Calculated properties

With r2SCAN+rVV10//rev-vdW-DF2, we obtain for the carbon-depositing step CCHCHCC(C)O* → CHCHCC(C)O* + C* on the (211) face of iridium (remark: not checked against measurements) a reaction energy at infinite separation of the adsorbed species of -0.01 eV. With RPBE//rev-vdW-DF2, we obtain for the surface reaction CH2C(CH2)N_ads → CH2CN_ads + CH2_ads on CoSi2(111), Si termination (remark: not checked against measurements) a reaction energy at infinite separation of the adsorbed species of 0.79 eV. Calculations on the reaction SiMe2(tBu)(NMe2) → C8H20NSi* + H* (by C-H scission, on the surface's metal atoms; SiMe2(tBu)(NMe2) = (tert-butyl)(dimethylamino)dimethylsilane) on bare TiN(100) (1.16 nm² cell) with rev-vdW-DF2//r2SCAN+rVV10 (remark: not checked against measurements) yield a reaction energy from the separated reactants to the adsorbed products of 0.01 eV. Calculations on the etch step (*Ge)GeH3 + H(g) → *Ge• + GeH4(g) (H• breaking the last Ge-Ge back bond; once the site has reacted with 2 H2) on slab of Ge(111) whose top-layer atoms are each capped with one H (cell area 1.25 nm²) with RPBE//r2SCAN+rVV10 (remark: not checked against measurements; may include the relief of strain in an etched pit) yield an overall reaction energy (isolated reactants to isolated products) of -2.34 eV, a reaction energy from separated reactants to adsorbed products of -2.21 eV and a desorption energy E_des of the volatile product of -0.13 eV. With r2SCAN+rVV10//rev-vdW-DF2, we obtain for the elementary step cyclo[C(CHCH)CHCHCHCH]* + O* -> cyclo[C(CHCH)CCHCHCH]* + OH* on the Rh(211) surface (remark: not checked against measurements; the slab's lower magnetic state isn't used) a reaction energy at infinite separation of the adsorbed species of -0.39 eV. With rev-vdW-DF2//r2SCAN+rVV10, we obtain for the reaction [C2H5O]* + Ru(dmbd)(CO)3 → [C2H5O]Ru(dmbd)(CO)2* + CO (Ru(dmbd)(CO)3 = tricarbonyl(2,3-dimethylbutadiene)ruthenium) at a full inhibitor layer of ethanol (bound by EtOH → C2H5O* + ½ H2; 5.7 per nm²) on clean (0001) facet of Ru (surface cell area 1.57 nm²) (remark: not checked against measurements; other bonds change too) a reaction energy from the separated reactants to the adsorbed products of 1.39 eV. With rev-vdW-DF2//r2SCAN+rVV10, we obtain for the etch step *PtF3 + *F → PtF4(g) (the Pt is an adatom, and takes F from the terrace) on Pt(111) at a terrace loading of 8.4 F/nm² (1.07 nm² supercell) (remark: not checked against measurements; its electronic state is in doubt) a reaction energy excluding product desorption of -0.18 eV and a reaction energy to the adsorbed product in its most stable configuration found of -0.35 eV. Calculations on the dissociation of adsorbed CH3O into adsorbed HCHO and H on Ni(111) with RPBE//rev-vdW-DF2 (remark: not checked against measurements) yield a reaction energy at infinite separation of the adsorbed species of 0.39 eV.